First-principles data

compound & symmetry & case & functional & remark & enthalpy of formation [eV atom⁻¹] \\
\hline
CoNi3Si8 & P4/mmm & - & MACE-MPA-0 (machine-learned potential) & - & -0.40 \\
antiperovskite La3InC & - & - & PBE & - & -0.36 \\
SrSc2TiO6 & Imm2 & - & PBEsol & - & -3.31 \\
BaSrZr2O6 & Pmm2 & - & PBE & - & -3.29 \\
LaScAl2O6 & P4/mmm & - & PBE & - & -3.04 \\
ordered Sc0.8In0.2N & R-3m & - & SCAN & doubtful: it includes the strain energy of another functional's geometry & -1.75 \\
Pb2Cd2SeTe3 & Pmmm & - & PBEsol & - & -0.32 \\
ordered AlAs0.5Sb0.5 & R3m & - & MACE-MPA-0+D3(BJ) (machine-learned potential) & - & -0.22 \\
CoNiSi4 & P4/mmm & - & PBEsol & - & -0.56 \\
HgGeAsBi & R3m & - & rSCAN & doubtful: it includes the strain energy of another functional's geometry & 0.26 \\
CuGaSn & I4mm & - & PBEsol & - & 0.07 \\
Al2PCl & P-6m2 & - & rev-vdW-DF2 & - & -0.28 \\
SnGeS2Se2 & - & 2D sheet & PBEsol & - & -0.25 \\
ordered SnS0.75Se0.25 & Imm2 & - & PET-MAD-S 1.6 (machine-learned potential) & doubtful: it includes the strain energy of another functional's geometry & -0.46 \\
CdSnPSb & R3m & - & r2SCAN & doubtful: it includes the strain energy of another functional's geometry & -0.09 \\
Hf4SSe5Te2 & Pm & - & PBE+D3(BJ) & - & -1.08 \\